formula & symmetry & system & theory & result & observed \\
\hline
2H-SnS$_2$ & #164 & -2% (0001) biaxial strain & optB86b-vdW & volume 22.5 Å³/atom & - \\
ordered Nb$_{0.25}$Ta$_{0.75}$ & #123 & - & PBEsol & elastic Debye temperature 265.7 K & Nb0.25Ta0.75 (alloy, Im-3m): Debye temperature 260 K \\
hexagonal close-packed Y & - & - & PBE & density of states within about 0.2 eV of the Fermi level 1.965 states/eV per atom & - \\
Ti2AgAl & P3m1 & - & PBEsol & mean Fermi velocity 2.626 10⁵ m/s; shear modulus (Hill average) 57.77 GPa; Young's modulus (Hill average) 148.8 GPa; elastic constant C11 190.2 GPa; elastic constant C12 85.67 GPa; elastic constant C13 64.87 GPa & - \\